First-principles data

Task: estimate the r2SCAN+rVV10 result for Nb3Sb4Te3 in Im-3m.
Answer: ΔH_f -0.35 eV atom⁻¹

Task: estimate the hybrid DFT (HSE06) result for SiS2 in I41/acd.
Answer: calculated energy gap 3.64 eV

Q: What does the study of a defect in HSE06 (with r2SCAN's lattice and size correction) give for the point defect Vac_O in tetragonal MgO6Sr2Te?
A: The donor ionisation energy E_C − E_D calculated with HSE06 is 2.45 eV and the distance of the deepest anion-vacancy transition level from the closest band edge in HSE06 is 2.24 eV.

Q: What does hybrid DFT (HSE06) give for H2MgO4Pt in P42/m?
A: The calculated energy gap is 2.68 eV.